| compound | space group | method | remark | result |
|---|---|---|---|---|
| P-6m2 WN(0001) on R-3c Al2O3(0001) | - | r2SCAN+rVV10 | - | minimum interfacial distance 2.44 Å; interface dipole (ID) 3.27 eV |
| Fm-3m CaS(100) on P21/m In6S7(101) | - | r2SCAN+rVV10 | - | W_sep 0.484 J m-2; minimum interfacial distance 2.56 Å; interface dipole (ID) -0.775 eV |
| trigonal Ag₂F(10-10)/tetragonal MgSb₂O₆(001) | - | r2SCAN+rVV10 | this method failed a lab check: work of separation | W_sep 1.43 J m-2 |
| Ca2BiScO6 | P21/c | r2SCAN meta-GGA | - | volume 12.9 Å3/atom |
| GaSe/WSSe van der Waals heterostructure | - | r2SCAN+rVV10 | - | binding energy per unit area 14.7 meV/Å^2; separation between the two sheets 3.59 Å; interfacial dipole shift -0.00449 eV |
| P63/m Si3N4(0001) on R-3m GeSb2Te4(0001), fit 2 | - | r2SCAN+rVV10 with HSE06 band edges | - | hole barrier from Si₃N₄ into GeSb₂Te₄ -0.284 eV; electron barrier from GeSb₂Te₄ into Si₃N₄ 5.28 eV |
| Fm-3m BaF2(110) on Pa-3 MgSe2(100) | - | r2SCAN+rVV10 with HSE06 band edges | - | hole barrier from BaF₂ into MgSe₂ -3.89 eV; electron barrier from MgSe₂ into BaF₂ 2.28 eV |
| cubic BaF₂(110)/trigonal BaZnO₂(10-10) | - | r2SCAN+rVV10 | - | W_sep 1.03 J m-2; minimum interfacial distance 1.94 Å; interface dipole (ID) -0.289 eV |